Computed values

Task: estimate the HSE06 result for an N dangling bond (backed by two Si) with O in place of the N near the interface of Si3N4 on Si(001) (0.4 Å into the amorphous Si3N4 from interface 1) (remark: one site in one model; the defect moves or rebonds away from this site; not checked against measurements).
Answer: passivation energy relative to molecular O$_2$ and N$_2$, E$_F$ at Si mid-gap, negative when exothermic -3.65 eV